At the CHGNet 0.3.0 (machine-learned potential) level, WSiO$_{4}$ (P$\bar{4}$2$_{1}$m) shows a G$_{H}$ of 78.75 GPa, a VRH Young's modulus of 211.5 GPa, an elastic tensor component C$_{11}$ of 269.8 GPa, an elastic tensor component C$_{12}$ of 197.9 GPa, an elastic tensor component C$_{13}$ of 165.3 GPa and an elastic tensor component C$_{33}$ of 452.1 GPa.
At the MACE-MPA-0 (machine-learned potential) level, Mg3SeTe2 (P-3m1) shows a G$_{H}$ of 27.51 GPa, a VRH Young's modulus of 69.19 GPa, an elastic tensor component C$_{11}$ of 82.68 GPa, an elastic tensor component C$_{12}$ of 29.23 GPa, an elastic tensor component C$_{13}$ of 28.54 GPa and an elastic tensor component C$_{33}$ of 90.00 GPa.
At the r2SCAN+D3(BJ) level, ordered In$_{0.5}$Ga$_{0.5}$S (P$\bar{6}$m2) shows a G$_{H}$ of 19.27 GPa, a VRH Young's modulus of 48.50 GPa, an elastic tensor component C$_{11}$ of 96.72 GPa, an elastic tensor component C$_{12}$ of 29.14 GPa and an elastic tensor component C$_{13}$ of 9.23 GPa.
According to PET-OMat-S (machine-learned potential), Ga$_{6}$N$_{5}$P (P3m1) has a G$_{H}$ of 81.92 GPa, a VRH Young's modulus of 204.4 GPa, an elastic tensor component C$_{11}$ of 240.9 GPa, an elastic tensor component C$_{12}$ of 81.34 GPa, an elastic tensor component C$_{13}$ of 69.19 GPa and an elastic tensor component C$_{33}$ of 297.3 GPa.